Computed values

Pd2Au16In9 in Cm, no. 8, middle pair / r²SCAN / minimum distance between the two palladium atoms 3.550 Å